Within PBE, rock-salt ZrC in Fm-3m, #225 (uniaxial [001] strain of +4.5%, laterally clamped) is found to have a lowest Γ-point phonon frequency excluding acoustic modes (imaginary reported as negative) of 299.9 cm^-1.